Simulation summary

GGA-PBEsol predicts that the (110) surface plane of rutile tin dioxide (P42/mnm, No. 136) (film thickness 6.7 Å) has an electron affinity of 6.6 eV. Measurements on SnO2 (rutile, P42/mnm) find an electron affinity of 4.5 eV (approximate, from conduction band minimum versus vacuum).